Computed values

AlGaSe4Sr (Ama2, no. 40) by r2SCAN (remark: without LO-TO splitting) => maximum zone-center phonon frequency (no LO-TO splitting) 395 1/cm
NaBrF2 (P63/mmc) by BEEF-vdW (remark: without LO-TO splitting) => maximum zone-center phonon frequency (no LO-TO splitting) 483 1/cm
In3Al2P2Sb3 (R3m), on the lattice of Ga3Al2P2Sb3 by r2SCAN (remark: without LO-TO splitting) => maximum zone-center phonon frequency (no LO-TO splitting) 460 1/cm
O12Sc6W (R-3, no. 148), +5.4% shear strain between [1-100] and [0001] by r2SCAN (remark: without LO-TO splitting) => maximum zone-center phonon frequency (no LO-TO splitting) 844 1/cm